## the gas-phase dissociative electron attachment e⁻ + ClO3F → ClO3 + F⁻
r2SCAN-D4//ωB97X-D3(BJ) results
remark: not checked against measurements
0 K thermochemical threshold energy: -0.58 eV

## the gas-phase ion-pair formation e⁻ + AlH(NH2)2 → Al(NH2)2⁺ + H⁻ + e⁻
CCSD(T)//ωB97X-D3(BJ) results
remark: not checked against measurements
0 K thermochemical threshold energy: 9.66 eV

## gas-phase dissociative electron attachment e⁻ + Hf(NH2)(NMe2)2 → Hf(NH2)(NMe2) + NMe2⁻
B2GP-PLYP-D3(BJ)//ωB97X-D3(BJ) results
remark: not checked against measurements
0 K thermochemical threshold energy: 3.36 eV

## the gas-phase dissociative electron attachment e⁻ + Se(OH)(OEt) → Se(OH) + OEt⁻
B2GP-PLYP-D3(BJ)//ωB97X-D3(BJ) results
remark: not checked against measurements
0 K thermochemical threshold energy: 0.82 eV

## the gas-phase dissociative ionization e⁻ + HfF4(CO) → HfF4⁺ + CO + 2 e⁻
ωB97M-V//ωB97X-D3(BJ) results
remark: not checked against measurements
0 K thermochemical threshold energy: 14.33 eV

## gas-phase dissociative electron attachment e⁻ + GaMe(NHtBu) → GaMe + NHtBu⁻
ωB97M-V//ωB97X-D3(BJ) results
remark: not checked against measurements
0 K thermochemical threshold energy: 1.06 eV

## gas-phase dissociative ionization e⁻ + ZrCl2(OMe) → ZrCl(OMe) + Cl⁺ + 2 e⁻
B2GP-PLYP-D3(BJ)//ωB97X-D3(BJ) results
remark: not checked against measurements; a ground state's spin is unsure
0 K thermochemical threshold energy: 18.30 eV

## the gas-phase dissociative electron attachment e⁻ + PdH → Pd + H⁻
r2SCAN-D4//ωB97X-D3(BJ) results
remark: not checked against measurements
0 K thermochemical threshold energy: 1.96 eV

## the gas-phase dissociative ionization e⁻ + SiF3(OiPr) → SiF2(OiPr) + F⁺ + 2 e⁻
B2GP-PLYP-D3(BJ)//ωB97X-D3(BJ) results
remark: not checked against measurements
0 K thermochemical threshold energy: 24.35 eV

## the gas-phase ion-pair formation e⁻ + MgEtCl → MgEt⁺ + Cl⁻ + e⁻
B2GP-PLYP-D3(BJ)//ωB97X-D3(BJ) results
remark: not checked against measurements
0 K thermochemical threshold energy: 7.70 eV

## gas-phase dissociative ionization e⁻ + EtSH → CH2SH⁺ + CH3 + 2 e⁻, parent molecule: ethanethiol
B2GP-PLYP-D3(BJ)//ωB97X-D3(BJ) results
remark: not checked against measurements
0 K thermochemical threshold energy: 10.97 eV

## the gas-phase dissociative electron attachment e⁻ + AsEt3 → AsEt2 + C2H5⁻
r2SCAN-D4//ωB97X-D3(BJ) results
remark: not checked against measurements
0 K thermochemical threshold energy: 2.82 eV

## dissociation of an isolated VO₂Cl molecule into VO₂ and Cl⁻ upon capture of a free electron
B2GP-PLYP-D3(BJ)//ωB97X-D3(BJ) results
remark: not checked against measurements
0 K thermochemical threshold energy: 1.31 eV

## the gas-phase dissociative ionization e⁻ + GaMe(CF3) → Ga(CF3) + CH3⁺ + 2 e⁻
r2SCAN-D4//ωB97X-D3(BJ) results
remark: not checked against measurements
0 K thermochemical threshold energy: 11.52 eV

## gas-phase ion-pair formation e⁻ + CoCp(CO)(NH3) → Co(CO)(NH3)⁺ + Cp⁻ + e⁻
B2GP-PLYP-D3(BJ)//ωB97X-D3(BJ) results
remark: not checked against measurements; a ground state's spin is unsure; spin-contaminated
0 K thermochemical threshold energy: 6.21 eV

## the gas-phase ion-pair formation e⁻ + BHEt2 → BHEt⁺ + C2H5⁻ + e⁻
r2SCAN-D4//ωB97X-D3(BJ) results
remark: not checked against measurements
0 K thermochemical threshold energy: 11.37 eV